Simulation summary

When Si_i point defect near the SiO2-on-Si3N4 interface (2.4 Å into the amorphous Si3N4 from interface 1, bonded to 2 N + 1 O + 1 Si at charge +2, bonded to 2 N + 1 Si at charge -2) is calculated with HSE06 (remark: one site in one model; includes a wider rearrangement of the stack; the defect moves or rebonds away from this site; this method missed its lab check), the trap energy E_T − E_V for the +1/0 transition, with respect to the a-Si3N4 valence band is 1.53 eV, the CTL (+1/0) depth below the a-Si3N4 CBM is 2.92 eV, the trap energy E_T − E_V for the +1/0 transition, with respect to the a-SiO2 valence band is 3.94 eV and the CTL (+1/0) depth below the a-SiO2 CBM is 3.53 eV.